{"formula": "the gas-phase dissociative electron attachment e⁻ + PtHMe3 → PtHMe2⁻ + CH3", "xc": "B2GP-PLYP-D3(BJ)//ωB97X-D3(BJ)", "remark": "not checked against measurements", "thermochemical threshold energy at 0 K [eV]": -0.18}
{"formula": "amorphous InGaZnO4", "case": "O vacancy holding one H (charge 0; as H on metal; the missing O was bonded to 1 In, 1 Ga and 1 Zn; nearest metals In at 1.9 Å, Zn at 2.0 Å, Ga at 2.3 Å, In at 2.8 Å and In at 3.5 Å)", "xc": "LAK on r2SCAN geometries", "remark": "not checked against measurements; a learned potential made the glass; it may ionize in a larger cell; this form is never the stable one in HSE06", "standard deviation of the whole ESR pattern from In, Ga and H hyperfine splittings [mT]": 341.1, "standard deviation of the whole ESR pattern from In, Ga and H hyperfine splittings (without the nucleus that adds most) [mT]": 67.5, "participation ratio of the spin (as a share of a cell of about 170 atoms)": 0.057}
{"formula": "amorphous MoO3 with 4.1 OH per nm² (a model of molybdenum's native oxide) versus amorphous Si3N4 with 4.3 NH2 and 4.3 NH per nm²", "case": "initial uptake of MoF6 with no inhibitor, precursor at 10 Pa", "xc": "transition-state theory on optB88-vdW//r2SCAN+rVV10 (no better than guessing on published processes)", "remark": "r2SCAN+rVV10 missed its lab check on sticking probabilities; first steps on ideal surfaces, not a film's selectivity; one patch of a glass that a learned potential made; the limits are for a further step that takes 1 s or no time; the slab has a lower form; this approach missed its lab check on selectivity; uptake on oxidised Mo is rough", "lower limit of log10 of the uptake rate on oxidised Mo over that on Si3N4 (250 °C)": -11.1, "lower limit of log10 of the uptake rate on oxidised Mo over that on Si3N4 (400 °C)": -8.1, "lower limit of log10 of the uptake rate on oxidised Mo over that on Si3N4 (550 °C)": -7.3, "upper limit of log10 of the uptake rate on oxidised Mo over that on Si3N4 (250 °C)": -4.1, "upper limit of log10 of the uptake rate on oxidised Mo over that on Si3N4 (400 °C)": -2.4, "upper limit of log10 of the uptake rate on oxidised Mo over that on Si3N4 (550 °C)": -1.6}
{"formula": "unimolecular decomposition of NbFCl3(g) to NbCl3(g) and F(g)", "xc": "B2GP-PLYP-D3(BJ)//ωB97X-D3(BJ)", "remark": "not checked against measurements", "bond dissociation energy at 0 K [eV]": 5.60}